DFT results

According to r2SCAN+rVV10, Pb single atom + V_S(top) in free-standing 1T-ZrS2 monolayer (at its adsorption site for approach from above, sheet supercell of 47 atoms) (remark: the spin state depends on the k-mesh) has an absolute HOMO level on the vacuum scale, atom side of -5.03 eV and an E_LUMO − E_vac (atom side) of -4.93 eV.
According to HSE06+rVV10 on r2SCAN+rVV10 geometries, Sr adatom on freestanding 1T-PtSe2 (monolayer) with an isolated Pt vacancy (at its adsorption site for approach from above, sheet supercell of 47 atoms) has an absolute HOMO level on the vacuum scale, atom side of -4.88 eV and an E_LUMO − E_vac (atom side) of -3.69 eV.
At the HSE06+rVV10 on r2SCAN+rVV10 geometries level, one Cd atom on suspended single-layer 1H-WS2 with a vacancy cluster of one W plus its six nearest-neighbour S atoms (adatom binding site, substrate supercell of 74 atoms) shows an absolute HOMO level on the vacuum scale, atom side of -5.98 eV and an E_LUMO − E_vac (atom side) of -5.55 eV.
At the r2SCAN+rVV10 level, single Sc atom on free-standing monolayer 1H-WSe2 with a V_WSe3 vacancy complex (one W and three neighbouring Se, cut from the upper face) (at its adsorption site for approach from above, sheet supercell of 77 atoms) shows an absolute HOMO level on the vacuum scale, atom side of -5.08 eV and an E_LUMO − E_vac (atom side) of -4.72 eV.
At the r2SCAN+rVV10 level, one Cd atom on a free-standing InSe monolayer missing one Se atom from its upper face (at its adsorption site for approach from above, sheet supercell of 63 atoms) shows an absolute HOMO level on the vacuum scale, atom side of -5.58 eV and an E_LUMO − E_vac (atom side) of -4.22 eV.
According to HSE06+rVV10 on r2SCAN+rVV10 geometries, one In atom on free-standing single-layer trigonal-prismatic (1H) MoS2 with one top-face S vacancy, at 2% biaxial tensile strain (at its adsorption site for approach from above, sheet supercell of 80 atoms) has an absolute HOMO level on the vacuum scale, atom side of -5.87 eV and an E_LUMO − E_vac (atom side) of -4.70 eV.
According to HSE06+rVV10 on r2SCAN+rVV10 geometries, Ca single atom + V_S(top) + V_S(bottom), nearest pair, in free-standing 1T-HfS2 monolayer (adatom binding site, substrate supercell of 46 atoms) (remark: the spin state depends on the k-mesh) has an absolute HOMO level on the vacuum scale, atom side of -4.13 eV and an E_LUMO − E_vac (atom side) of -3.84 eV.
At the HSE06+rVV10 on r2SCAN+rVV10 geometries level, Cd single atom + V_S(top) in free-standing 1T-ZrS2 monolayer (at its adsorption site for approach from above, sheet supercell of 47 atoms) (remark: the spin state depends on the k-mesh) shows an absolute HOMO level on the vacuum scale, atom side of -5.01 eV and an E_LUMO − E_vac (atom side) of -4.75 eV.
At the HSE06+rVV10 on r2SCAN+rVV10 geometries level, one Nb atom on suspended single-layer 1H-MoSe2 with a vacancy cluster of one Mo plus its six nearest-neighbour Se atoms (adatom binding site, substrate supercell of 74 atoms) shows an absolute HOMO level on the vacuum scale, atom side of -5.63 eV and an E_LUMO − E_vac (atom side) of -5.19 eV.
At the HSE06+rVV10 on r2SCAN+rVV10 geometries level, Re single atom + V_S(top) + V_S(bottom), nearest pair, in free-standing 1T-ZrS2 monolayer (adatom binding site, substrate supercell of 46 atoms) shows an absolute HOMO level on the vacuum scale, atom side of -5.49 eV and an E_LUMO − E_vac (atom side) of -4.78 eV.
At the r2SCAN+rVV10 level, a single Li adatom on free-standing pristine monolayer 1H-MoS2 under 6% biaxial tensile strain (adatom binding site, substrate supercell of 81 atoms) (remark: the spin state depends on the k-mesh) shows an absolute HOMO level on the vacuum scale, atom side of -5.01 eV and an E_LUMO − E_vac (atom side) of -4.87 eV.